HSE06+D3 gives brucite Mg(OH)2 (P-3m1) (remark: the highest polar mode's) a frequency of the q = 0 transverse optical mode of 3901 cm-1.
revPBE gives tetragonal bismuth oxyiodide (P4/nmm, No. 129) (remark: it relaxed far from the starting structure; the highest polar mode's) a frequency of the q = 0 transverse optical mode of 440 cm-1.
In experiments on KCl (Fm-3m), the zone-centre TO phonon is 142 cm⁻¹ (infrared reflectivity oscillator fit). PET-OMAD, harmonic, on a structure that the potential relaxed and DFT didn't gives rock-salt potassium chloride (Fm-3m, No. 225) a frequency of the q = 0 transverse optical mode of 136 cm-1.
As measured, TlCl (Pm-3m) has a zone-centre TO phonon of 63 cm⁻¹ (infrared reflectivity oscillator fit). RPBE gives TlCl (Pm-3m) (remark: negative for an imaginary frequency, so the structure is unstable in this method) a frequency of the q = 0 transverse optical mode of -43.2 cm-1.